DFT results

* an intermediate of the gas-phase ligand exchange HfF4 + In(CH3)3 → Hf(CH3)F3 + In(CH3)2F, singlet, with both the old and the new bonds: ωB97X-D3(BJ) indium–fluorine distance for the bond that the reaction forms 2.29 Å, Mayer bond order of the new In–F bond made by the reaction 0.17
* exchange reaction InF3(g) + SiCl4(g) → InClF2(g) + SiCl3F(g): ωB97X-D3(BJ) In–F interatomic distance for the bond that reacts in the first reactant 1.92 Å, Mayer bond order of the reacting In-F bond in the first reactant 0.91, In partial charge in the first reactant (Hirshfeld scheme) 0.99 e, length of the reacting Si–Cl bond in the second reactant 2.02 Å, second-reactant Mayer bond order for the Si–Cl bond that undergoes reaction 1.25, Hirshfeld charge of the silicon atom in the second reactant 0.34 e
* entrance-channel complex of the gas-phase InF3 + CH3CH2OH → In(CH3CH2O)F2 + HF protolysis, singlet state: ωB97X-D3(BJ) In–F distance (bond broken in the reaction) 1.95 Å, In-F MBO (bond broken on reaction) 0.83, H–O distance (bond broken in the reaction) 0.97 Å, H-O MBO (bond broken on reaction) 0.94, indium–oxygen distance for the bond that the reaction forms 2.21 Å, Mayer bond order of the new In–O bond made by the reaction 0.35